DFT results

| compound | system | functional | remark | minimum O-Co distance between adsorbate O and surface Co [Å] |
|---|---|---|---|---|
| AlMe2(OiPr) adsorbed on bare Co(0001) | coverage 0.68 per nm², intact | vdW-DF2 | at best metastable, as a reacted form is lower in r2SCAN+rVV10 | 2.07 |